Compound & Space group & Case & Functional & Result \\
\hline
Mo$_{2}$RuNiSi$_{2}$ & Ima2, orthorhombic & - & r2SCAN & density ρ 7.420 g/cm³; mean nearest-neighbour (NN) spacing 2.418 angstrom; cell length a 8.029 angstrom; cell parameter along the b axis 8.028 angstrom; lattice constant c 11.33 angstrom \\
InGaAlTe$_{4}$ & P$\bar{4}$, tetragonal & P$\bar{4}$ chemical order, 67% hetero-pairs & PBEsol & density ρ 5.137 g/cm³; mean nearest-neighbour (NN) spacing 2.680 angstrom; cell length a 6.434 angstrom; lattice constant c 11.28 angstrom \\